First-principles data

When SbBiTeSe2 in Cm is calculated with r2SCAN+D3(BJ), the mean separation ⟨d⟩ between bismuth and its 5 closest neighbors is 2.963 Å.